Calculated properties

compound  space group  case  theory  mean electron mass [m_e]
GeSi3  P3m1, #156  +2.4% equibiaxial strain in (0001), other strain components zero  DFT-PBE  0.12